According to r2SCAN, MgSrNI (#186) has a ρ_calc of 4.778 g/cm^3, a mean NN distance of 2.611 angstrom, an a-axis length of 3.755 angstrom, a c of 14.39 angstrom and an average Mg-site bond length (3 nearest neighbors) of 2.348 angstrom.